Calculated properties

1. NaO2 (space group Pa-3): rVV10 (remark: doubtful: it includes the strain energy of another functional's geometry) formation energy per atom -0.87 eV atom⁻¹ [experiment: NaO2 (cubic, Fm-3m): formation enthalpy = -260.7 kJ/mol (298 K)]
2. Zr3O2 (space group R-3c): MS-PBEl (remark: doubtful: it includes the strain energy of another functional's geometry) formation energy per atom -2.08 eV atom⁻¹
3. Al2 As6 B1 Ga2 In1 (space group Cm): SOGGA11 formation energy per atom -0.22 eV atom⁻¹
4. Ir2 Mg1 Rh1 Y3 Zn2 (space group Amm2): optB88-vdW (remark: doubtful: it includes the strain energy of another functional's geometry) formation energy per atom -0.74 eV atom⁻¹
5. Nb5 Se4 (space group I4/m): DFT (r2SCAN) formation energy per atom -0.80 eV atom⁻¹
6. Ga3 N1 P2 (space group Imm2): r2SCAN+rVV10 formation energy per atom -0.44 eV atom⁻¹
7. C3 V4 (space group R$\bar{3}$m): r2SCAN+D3(BJ)-ATM formation energy per atom -0.63 eV atom⁻¹
8. Bi1 Te4 Tl5 (space group C2/m): DFT (LDA) (remark: doubtful: it includes the strain energy of another functional's geometry) formation energy per atom -0.17 eV atom⁻¹